DFT results

| Compound | Space group | Method | Alloy formation energy referenced to the Fd3̄m phases of carbon and silicon [meV per atom] |
|---|---|---|---|
| Si₇C | P4̄3m | PET-OMat-S (machine-learned potential) | 160.1 |